Calculated properties

reaction 5 MoH2Cp2(g) + 6 SiH3Cl(g) → Mo5Si3(s) + 10 CpH(g) + 3 SiCl2(g) + 9 H2(g) by ωB97M(2) with measured sublimation enthalpies and rev-vdW-DF2's formation energy of the solid (remark: the same calculation in ωB97M-V missed its lab check) -> ΔH_rxn(298 K) 2.14 eV
reaction Ru(dmpd)2(g) + 11 O2(g) → Ru(s) + 8 CO2(g) + 6 CO(g) + 11 H2(g), dmpd: 2,4-dimethylpentadienyl by CCSD(T) with measured sublimation enthalpies -> ΔH_rxn(298 K) -40.75 eV
the reaction RuF5(g) + 4 AlH(CH3)2(g) → RuAl(s) + 2 Al(CH3)2F(g) + AlF3(g) + 4 CH4(g) by ωB97M(2) with measured sublimation enthalpies and rev-vdW-DF2's formation energy of the solid (remark: the same calculation in ωB97M-V missed its lab check) -> ΔH_rxn(298 K) -17.49 eV
conversion of CoH(PF3)4(g) + 2 O2(g) into elemental Co(s) + 4 POF3(g) + 1/2 H2(g) by ωB97M-V with measured sublimation enthalpies (remark: this method missed its lab check) -> ΔH_rxn(298 K) -10.75 eV
the reaction NiCp2(g) + 10 H2O2(g) → Ni(s) + 10 CO2(g) + 15 H2(g) by ωB97M(2) with measured sublimation enthalpies (remark: the same calculation in ωB97M-V missed its lab check) -> ΔH_rxn(298 K) -29.54 eV
reaction NiCp2(g) + SiH3CH3(g) → NiSi(s) + 5/3 CpH(g) + 2/3 CH2CHCCH(g) + 5/3 H2(g) by ωB97M(2) with measured sublimation enthalpies and rev-vdW-DF2's formation energy of the solid (remark: the same calculation in ωB97M-V missed its lab check) -> ΔH_rxn(298 K) 1.19 eV
reaction Rh(EtCp)(chd)(g) + 69/4 O2(g) → Rh(s) + 13 CO2(g) + 17/2 H2O(g), chd: 1,3-cyclohexadiene by CCSD(T) with measured sublimation enthalpies -> ΔH_rxn(298 K) -75.81 eV
reaction Cu(P(CH3)3)Cp(g) + 7/20 H2O(g) → Cu(s) + 19/20 CpH(g) + P(CH3)3(g) + 1/10 CO2(g) + 3/20 CO(g) by ωB97M-V with measured sublimation enthalpies (remark: this method missed its lab check) -> ΔH_rxn(298 K) 0.00 eV
reaction Sc(Me-amd)Cp2(g) + SiH3CH3(g) → ScSi(s) + 5/2 CpH(g) + 3/2 HCN(g) + 9/4 H2(g) + 1/4 N2(g) + CH4(g), Me-amd: N,N'-dimethylacetamidinate by CCSD(T) with measured sublimation enthalpies and rev-vdW-DF2's formation energy of the solid -> ΔH_rxn(298 K) 4.96 eV
reaction Ir(C2H4)2(acac)(g) + 1.528 B2H6(g) → Ir(s) + 1/2 Hacac(g) + 11/6 CH3CHCH2(g) + CO(g) + 55/18 BH3(g), Hacac: acetylacetone (enol), acac: acetylacetonate by ωB97M(2) with measured sublimation enthalpies (remark: the same calculation in ωB97M-V missed its lab check) -> ΔH_rxn(298 K) 2.99 eV
reaction NiCp(NO)(g) + 2 SiH3CH3(g) → NiSi2(s) + 3/4 CpH(g) + 5/8 C2H2(g) + HCN(g) + CO(g) + 41/8 H2(g) by CCSD(T) with measured sublimation enthalpies and rev-vdW-DF2's formation energy of the solid -> ΔH_rxn(298 K) 0.78 eV
reaction Co(CO)3(NO)(g) + 2 SiH3N(CH3)2(g) → CoSi2(s) + HN(CH3)2(g) + HCN(g) + 4 CO(g) + 7/2 H2(g) + NH3(g) by ωB97M-V with measured sublimation enthalpies and rev-vdW-DF2's formation energy of the solid (remark: this method missed its lab check) -> ΔH_rxn(298 K) -1.40 eV
reaction Ti(CH3CH(CH3)O)4(g) → Ti(s) + 4 C2H2(g) + 4 CO(g) + 10 H2(g) by ωB97M(2) with measured sublimation enthalpies (remark: the same calculation in ωB97M-V missed its lab check) -> ΔH_rxn(298 K) 20.88 eV
reaction MoO2(acac)2(g) + 3 HCOOH(g) → Mo(s) + 2 CH2CCHC(CH2)OH(g) + 3 CO2(g) + 4 H2O(g), acac: acetylacetonate by CCSD(T) with measured sublimation enthalpies -> ΔH_rxn(298 K) 3.58 eV
reaction 2 Ni(CH2CHCH2)2(g) + 3 Al(CH3)3(g) → Ni2Al3(s) + 4 CH3CHCH2(g) + 13/4 C2H4(g) + 5/2 CH4(g) by ωB97M-V with measured sublimation enthalpies and rev-vdW-DF2's formation energy of the solid (remark: this method missed its lab check) -> ΔH_rxn(298 K) -5.58 eV
reaction RuCp2(g) + 6 AlH3(N(CH3)3)(g) → RuAl6(s) + 6 N(CH3)3(g) + 5 C2H4(g) + 4 H2(g) by ωB97M(2) with measured sublimation enthalpies and rev-vdW-DF2's formation energy of the solid (remark: the same calculation in ωB97M-V missed its lab check) -> ΔH_rxn(298 K) -0.37 eV